We ran the study of doping limits (r²SCAN+rVV10, against HSE06's band edges) on TeSO4 (No. 9) and found that its depth of the n-type pinning level below the bottom of the conduction band is 1.80 eV. We ran the study of doping limits (r²SCAN+rVV10, against HSE06's band edges) on Hg3ZnTe4 (No. 121) and found that its depth of the n-type pinning level below the bottom of the conduction band is -0.31 eV and its VBM-referenced Fermi energy at the hole-doping limit is -0.44 eV.